formula, system, theory, remark, result
gaseous SiPh(OMe)2, name: dimethoxo(phenyl)silicon, G0W0@ωB97X-D3(BJ)//ωB97X-D3(BJ), not checked against measurements, "ionisation energy of occupied level 13, counted from the highest, degenerate levels grouped 12.6 eV; ionisation energy of occupied level 14, counted from the highest, degenerate levels grouped 12.6 eV; ionisation energy of occupied level 15, counted from the highest, degenerate levels grouped 13.7 eV; ionisation energy of occupied level 16, counted from the highest, degenerate levels grouped 14.3 eV; ionisation energy of occupied level 17, counted from the highest, degenerate levels grouped 14.9 eV; ionisation energy of occupied level 18, counted from the highest, degenerate levels grouped 15.4 eV"
gaseous GeCl2(SMe2), name: dichloro(dimethyl sulfide)germanium, G0W0@ωB97X-D3(BJ)//ωB97X-D3(BJ), -, "ionisation energy of occupied level 13, counted from the highest, degenerate levels grouped 16.8 eV"
gaseous Mo(NtBu)(NH2), name: amido(tert-butylimido)molybdenum, G0W0@ωB97X-D3(BJ)//ωB97X-D3(BJ), not checked against measurements, "ionisation energy of occupied level 13, counted from the highest, degenerate levels grouped 13.1 eV; ionisation energy of occupied level 14, counted from the highest, degenerate levels grouped 13.3 eV; ionisation energy of occupied level 15, counted from the highest, degenerate levels grouped 13.8 eV; ionisation energy of occupied level 16, counted from the highest, degenerate levels grouped 15.1 eV; ionisation energy of occupied level 17, counted from the highest, degenerate levels grouped 15.3 eV; ionisation energy of occupied level 18, counted from the highest, degenerate levels grouped 15.4 eV"
gaseous Mo(CO)5(py), name: pentacarbonyl(pyridine)molybdenum, G0W0@ωB97X-D3(BJ)//ωB97X-D3(BJ), not checked against measurements, "ionisation energy of occupied level 13, counted from the highest, degenerate levels grouped 15.3 eV; ionisation energy of occupied level 14, counted from the highest, degenerate levels grouped 15.4 eV; ionisation energy of occupied level 15, counted from the highest, degenerate levels grouped 15.7 eV; ionisation energy of occupied level 16, counted from the highest, degenerate levels grouped 15.8 eV; ionisation energy of occupied level 17, counted from the highest, degenerate levels grouped 17.0 eV; ionisation energy of occupied level 18, counted from the highest, degenerate levels grouped 17.1 eV"
gaseous Zn(iBu), name: isobutylzinc, G0W0@ωB97X-D3(BJ)//ωB97X-D3(BJ), not checked against measurements, "ionisation energy of occupied level 13, counted from the highest, degenerate levels grouped 16.5 eV; ionisation energy of occupied level 14, counted from the highest, degenerate levels grouped 18.5 eV; ionisation energy of occupied level 15, counted from the highest, degenerate levels grouped 21.5 eV; ionisation energy of occupied level 16, counted from the highest, degenerate levels grouped 22.3 eV; ionisation energy of occupied level 17, counted from the highest, degenerate levels grouped 25.2 eV"
gaseous ReI4, name: rhenium tetraiodide, G0W0@ωB97X-D3(BJ)//ωB97X-D3(BJ), not checked against measurements, "ionisation energy of occupied level 13, counted from the highest, degenerate levels grouped 11.7 eV; ionisation energy of occupied level 14, counted from the highest, degenerate levels grouped 11.8 eV; ionisation energy of occupied level 15, counted from the highest, degenerate levels grouped 12.1 eV; ionisation energy of occupied level 16, counted from the highest, degenerate levels grouped 12.2 eV; ionisation energy of occupied level 17, counted from the highest, degenerate levels grouped 12.4 eV; ionisation energy of occupied level 18, counted from the highest, degenerate levels grouped 12.7 eV"
gaseous ScCl2(NMe2), name: dichloro(dimethylamido)scandium, G0W0@ωB97X-D3(BJ)//ωB97X-D3(BJ), not checked against measurements, "ionisation energy of occupied level 13, counted from the highest, degenerate levels grouped 20.4 eV; ionisation energy of occupied level 14, counted from the highest, degenerate levels grouped 23.3 eV; ionisation energy of occupied level 15, counted from the highest, degenerate levels grouped 23.8 eV; ionisation energy of occupied level 16, counted from the highest, degenerate levels grouped 27.6 eV; ionisation energy of occupied level 17, counted from the highest, degenerate levels grouped 39.5 eV"
gaseous Hf(NMe2)3(NEtMe), name: tris(dimethylamido)(ethylmethylamido)hafnium, G0W0@ωB97X-D3(BJ)//ωB97X-D3(BJ), not checked against measurements, "ionisation energy of occupied level 13, counted from the highest, degenerate levels grouped 15.1 eV; ionisation energy of occupied level 14, counted from the highest, degenerate levels grouped 15.3 eV; ionisation energy of occupied level 15, counted from the highest, degenerate levels grouped 15.5 eV; ionisation energy of occupied level 16, counted from the highest, degenerate levels grouped 15.7 eV; ionisation energy of occupied level 17, counted from the highest, degenerate levels grouped 15.7 eV; ionisation energy of occupied level 18, counted from the highest, degenerate levels grouped 19.4 eV"
gaseous Zr(NMe2)3, name: tris(dimethylamido)zirconium, G0W0@ωB97X-D3(BJ)//ωB97X-D3(BJ), not checked against measurements, "ionisation energy of occupied level 13, counted from the highest, degenerate levels grouped 22.7 eV; ionisation energy of occupied level 14, counted from the highest, degenerate levels grouped 26.8 eV; ionisation energy of occupied level 15, counted from the highest, degenerate levels grouped 35.4 eV"
gaseous GaMe(vinyl), name: methyl(vinyl)gallium, G0W0@ωB97X-D3(BJ)//ωB97X-D3(BJ), not checked against measurements, "ionisation energy of occupied level 13, counted from the highest, degenerate levels grouped 25.7 eV; ionisation energy of occupied level 14, counted from the highest, degenerate levels grouped 25.8 eV"
gaseous Al(vinyl)2, name: divinylaluminium, G0W0@ωB97X-D3(BJ)//ωB97X-D3(BJ), not checked against measurements, "ionisation energy of occupied level 13, counted from the highest, degenerate levels grouped 24.0 eV"
gaseous TiCl3(O2CH), name: trichloro(formato)titanium, G0W0@ωB97X-D3(BJ)//ωB97X-D3(BJ), not checked against measurements, "ionisation energy of occupied level 13, counted from the highest, degenerate levels grouped 18.3 eV; ionisation energy of occupied level 14, counted from the highest, degenerate levels grouped 21.6 eV; ionisation energy of occupied level 15, counted from the highest, degenerate levels grouped 24.9 eV; ionisation energy of occupied level 16, counted from the highest, degenerate levels grouped 25.3 eV; ionisation energy of occupied level 17, counted from the highest, degenerate levels grouped 31.7 eV; ionisation energy of occupied level 18, counted from the highest, degenerate levels grouped 34.9 eV"
gaseous PtMe2(cod), "name: (1,5-cyclooctadiene)dimethylplatinum", G0W0@ωB97X-D3(BJ)//ωB97X-D3(BJ), not checked against measurements, "ionisation energy of occupied level 13, counted from the highest, degenerate levels grouped 13.7 eV; ionisation energy of occupied level 14, counted from the highest, degenerate levels grouped 14.5 eV; ionisation energy of occupied level 15, counted from the highest, degenerate levels grouped 14.8 eV; ionisation energy of occupied level 16, counted from the highest, degenerate levels grouped 15.1 eV; ionisation energy of occupied level 17, counted from the highest, degenerate levels grouped 15.8 eV; ionisation energy of occupied level 18, counted from the highest, degenerate levels grouped 16.9 eV"
gaseous ReO3(NH2), name: amidotrioxorhenium, G0W0@ωB97X-D3(BJ)//ωB97X-D3(BJ), not checked against measurements, "ionisation energy of occupied level 13, counted from the highest, degenerate levels grouped 29.7 eV"
gaseous SiF2(OEt), name: ethoxodifluorosilicon, G0W0@ωB97X-D3(BJ)//ωB97X-D3(BJ), not checked against measurements, "ionisation energy of occupied level 13, counted from the highest, degenerate levels grouped 17.1 eV; ionisation energy of occupied level 14, counted from the highest, degenerate levels grouped 17.6 eV; ionisation energy of occupied level 15, counted from the highest, degenerate levels grouped 17.7 eV; ionisation energy of occupied level 16, counted from the highest, degenerate levels grouped 17.8 eV; ionisation energy of occupied level 17, counted from the highest, degenerate levels grouped 19.4 eV; ionisation energy of occupied level 18, counted from the highest, degenerate levels grouped 21.3 eV"
gaseous Ru(EtCp)Et, name: ethyl(ethylcyclopentadienyl)ruthenium, G0W0@ωB97X-D3(BJ)//ωB97X-D3(BJ), not checked against measurements, "ionisation energy of occupied level 13, counted from the highest, degenerate levels grouped 14.8 eV; ionisation energy of occupied level 14, counted from the highest, degenerate levels grouped 15.1 eV; ionisation energy of occupied level 15, counted from the highest, degenerate levels grouped 15.6 eV; ionisation energy of occupied level 16, counted from the highest, degenerate levels grouped 16.7 eV; ionisation energy of occupied level 17, counted from the highest, degenerate levels grouped 17.6 eV; ionisation energy of occupied level 18, counted from the highest, degenerate levels grouped 17.9 eV"
gaseous Mo(NtBu)2Cl2, name: bis(tert-butylimido)dichloromolybdenum, G0W0@ωB97X-D3(BJ)//ωB97X-D3(BJ), not checked against measurements, "ionisation energy of occupied level 13, counted from the highest, degenerate levels grouped 13.4 eV; ionisation energy of occupied level 14, counted from the highest, degenerate levels grouped 14.3 eV; ionisation energy of occupied level 15, counted from the highest, degenerate levels grouped 15.5 eV; ionisation energy of occupied level 16, counted from the highest, degenerate levels grouped 15.7 eV; ionisation energy of occupied level 17, counted from the highest, degenerate levels grouped 16.0 eV; ionisation energy of occupied level 18, counted from the highest, degenerate levels grouped 18.1 eV"
gaseous APTES, name: (3-aminopropyl)triethoxysilane, G0W0@ωB97X-D3(BJ)//ωB97X-D3(BJ), -, "ionisation energy of occupied level 13, counted from the highest, degenerate levels grouped 14.3 eV; ionisation energy of occupied level 14, counted from the highest, degenerate levels grouped 14.4 eV; ionisation energy of occupied level 15, counted from the highest, degenerate levels grouped 14.8 eV; ionisation energy of occupied level 16, counted from the highest, degenerate levels grouped 15.3 eV; ionisation energy of occupied level 17, counted from the highest, degenerate levels grouped 16.0 eV; ionisation energy of occupied level 18, counted from the highest, degenerate levels grouped 16.5 eV"
gaseous OsCl4, name: osmium tetrachloride, G0W0@ωB97X-D3(BJ)//ωB97X-D3(BJ), not checked against measurements; a ground state's spin is unsure, "ionisation energy of occupied level 13, counted from the highest, degenerate levels grouped 14.0 eV; ionisation energy of occupied level 14, counted from the highest, degenerate levels grouped 14.9 eV; ionisation energy of occupied level 15, counted from the highest, degenerate levels grouped 14.9 eV; ionisation energy of occupied level 16, counted from the highest, degenerate levels grouped 15.0 eV; ionisation energy of occupied level 17, counted from the highest, degenerate levels grouped 15.4 eV; ionisation energy of occupied level 18, counted from the highest, degenerate levels grouped 15.6 eV"
gaseous GeF4(py), name: tetrafluoro(pyridine)germanium, G0W0@ωB97X-D3(BJ)//ωB97X-D3(BJ), -, "ionisation energy of occupied level 13, counted from the highest, degenerate levels grouped 16.3 eV; ionisation energy of occupied level 14, counted from the highest, degenerate levels grouped 16.7 eV; ionisation energy of occupied level 15, counted from the highest, degenerate levels grouped 16.7 eV; ionisation energy of occupied level 16, counted from the highest, degenerate levels grouped 17.4 eV; ionisation energy of occupied level 17, counted from the highest, degenerate levels grouped 17.6 eV; ionisation energy of occupied level 18, counted from the highest, degenerate levels grouped 19.0 eV"
gaseous VO(OEt)3, name: triethoxooxovanadium, G0W0@ωB97X-D3(BJ)//ωB97X-D3(BJ), not checked against measurements, "ionisation energy of occupied level 13, counted from the highest, degenerate levels grouped 20.3 eV; ionisation energy of occupied level 14, counted from the highest, degenerate levels grouped 24.0 eV; ionisation energy of occupied level 15, counted from the highest, degenerate levels grouped 27.8 eV; ionisation energy of occupied level 16, counted from the highest, degenerate levels grouped 30.2 eV"
gaseous Cu(acac)(PMe3), name: (acetylacetonato)(trimethylphosphine)copper, G0W0@ωB97X-D3(BJ)//ωB97X-D3(BJ), not checked against measurements, "ionisation energy of occupied level 13, counted from the highest, degenerate levels grouped 13.1 eV; ionisation energy of occupied level 14, counted from the highest, degenerate levels grouped 13.7 eV; ionisation energy of occupied level 15, counted from the highest, degenerate levels grouped 13.8 eV; ionisation energy of occupied level 16, counted from the highest, degenerate levels grouped 14.2 eV; ionisation energy of occupied level 17, counted from the highest, degenerate levels grouped 14.5 eV; ionisation energy of occupied level 18, counted from the highest, degenerate levels grouped 14.6 eV"
gaseous ZrF4(NCMe), name: (acetonitrile)tetrafluorozirconium, G0W0@ωB97X-D3(BJ)//ωB97X-D3(BJ), not checked against measurements, "ionisation energy of occupied level 13, counted from the highest, degenerate levels grouped 35.3 eV; ionisation energy of occupied level 14, counted from the highest, degenerate levels grouped 39.6 eV"
gaseous BH2Ph, name: phenylborane, G0W0@ωB97X-D3(BJ)//ωB97X-D3(BJ), not checked against measurements, "ionisation energy of occupied level 13, counted from the highest, degenerate levels grouped 23.7 eV; ionisation energy of occupied level 14, counted from the highest, degenerate levels grouped 26.5 eV"
gaseous SnH2(CF3), name: dihydrido(trifluoromethyl)tin, G0W0@ωB97X-D3(BJ)//ωB97X-D3(BJ), not checked against measurements, "ionisation energy of occupied level 13, counted from the highest, degenerate levels grouped 19.8 eV; ionisation energy of occupied level 14, counted from the highest, degenerate levels grouped 23.1 eV; ionisation energy of occupied level 15, counted from the highest, degenerate levels grouped 37.8 eV; ionisation energy of occupied level 16, counted from the highest, degenerate levels grouped 40.3 eV"
gaseous Ta(iPr)F4, name: tetrafluoro(isopropyl)tantalum, G0W0@ωB97X-D3(BJ)//ωB97X-D3(BJ), not checked against measurements, "ionisation energy of occupied level 13, counted from the highest, degenerate levels grouped 16.9 eV; ionisation energy of occupied level 14, counted from the highest, degenerate levels grouped 17.0 eV; ionisation energy of occupied level 15, counted from the highest, degenerate levels grouped 17.4 eV; ionisation energy of occupied level 16, counted from the highest, degenerate levels grouped 19.8 eV; ionisation energy of occupied level 17, counted from the highest, degenerate levels grouped 23.0 eV; ionisation energy of occupied level 18, counted from the highest, degenerate levels grouped 25.4 eV"
gaseous IrCp, name: (cyclopentadienyl)iridium, G0W0@ωB97X-D3(BJ)//ωB97X-D3(BJ), not checked against measurements, "ionisation energy of occupied level 13, counted from the highest, degenerate levels grouped 14.0 eV; ionisation energy of occupied level 14, counted from the highest, degenerate levels grouped 14.2 eV; ionisation energy of occupied level 15, counted from the highest, degenerate levels grouped 17.8 eV; ionisation energy of occupied level 16, counted from the highest, degenerate levels grouped 18.2 eV; ionisation energy of occupied level 17, counted from the highest, degenerate levels grouped 22.7 eV; ionisation energy of occupied level 18, counted from the highest, degenerate levels grouped 27.1 eV"
gaseous GeCl2(thf), name: dichloro(tetrahydrofuran)germanium, G0W0@ωB97X-D3(BJ)//ωB97X-D3(BJ), -, "ionisation energy of occupied level 13, counted from the highest, degenerate levels grouped 15.8 eV; ionisation energy of occupied level 14, counted from the highest, degenerate levels grouped 15.9 eV; ionisation energy of occupied level 15, counted from the highest, degenerate levels grouped 16.3 eV; ionisation energy of occupied level 16, counted from the highest, degenerate levels grouped 17.9 eV; ionisation energy of occupied level 17, counted from the highest, degenerate levels grouped 18.4 eV"
gaseous Htriaz, "name: 1,3-diisopropyltriazene", G0W0@ωB97X-D3(BJ)//ωB97X-D3(BJ), -, "ionisation energy of occupied level 13, counted from the highest, degenerate levels grouped 17.1 eV; ionisation energy of occupied level 14, counted from the highest, degenerate levels grouped 18.4 eV"
gaseous Al(EtCp)Me, name: (ethylcyclopentadienyl)(methyl)aluminium, G0W0@ωB97X-D3(BJ)//ωB97X-D3(BJ), not checked against measurements, "ionisation energy of occupied level 13, counted from the highest, degenerate levels grouped 14.3 eV; ionisation energy of occupied level 14, counted from the highest, degenerate levels grouped 14.9 eV; ionisation energy of occupied level 15, counted from the highest, degenerate levels grouped 15.5 eV; ionisation energy of occupied level 16, counted from the highest, degenerate levels grouped 16.9 eV; ionisation energy of occupied level 17, counted from the highest, degenerate levels grouped 17.8 eV; ionisation energy of occupied level 18, counted from the highest, degenerate levels grouped 18.2 eV"
gaseous Ir(NMe2), name: (dimethylamido)iridium, G0W0@ωB97X-D3(BJ)//ωB97X-D3(BJ), not checked against measurements, "ionisation energy of occupied level 13, counted from the highest, degenerate levels grouped 15.5 eV; ionisation energy of occupied level 14, counted from the highest, degenerate levels grouped 15.8 eV; ionisation energy of occupied level 15, counted from the highest, degenerate levels grouped 16.3 eV; ionisation energy of occupied level 16, counted from the highest, degenerate levels grouped 20.4 eV; ionisation energy of occupied level 17, counted from the highest, degenerate levels grouped 23.2 eV; ionisation energy of occupied level 18, counted from the highest, degenerate levels grouped 27.8 eV"
gaseous RuF2, name: ruthenium difluoride, G0W0@ωB97X-D3(BJ)//ωB97X-D3(BJ), not checked against measurements, "ionisation energy of occupied level 13, counted from the highest, degenerate levels grouped 34.9 eV; ionisation energy of occupied level 14, counted from the highest, degenerate levels grouped 35.5 eV"